First-principles data

compound & space group & system & method & ΔE_sub [eV] \\
\hline
L12 Pt₃In & - & Ta at the In position, 1 of 8 replaced & r²SCAN+SOC & -2.17 \\
RhCoAl₂ & Fm3̄m & Ga at the Co position, 1 of 8 replaced & MACE-MPA-0 (machine-learned potential) & 1.68 \\